First-principles data

PBE predicts that KLaNb₂O₆ (No. 123) has a volume of 13 Å³ per atom.
PBEsol gives Hf₃Zr₃O₂ (No. 5) a volume of 17 Å³ per atom.